Simulation summary

crystal; space group; theory; G-modulus [GPa]; Young modulus [GPa]; transverse contraction ratio; density [g/cc]; bulk modulus under hydrostatic loading [GPa]; universal anisotropy index A^U
Ca4AgAuN2; No. 38; r2SCAN; 35.0; 87.9; 0.26; 5.15; 60.2; 0.12
FeCo4Ga; No. 12; r2SCAN; 86.2; 223; 0.29; 8.71; 180; 2.5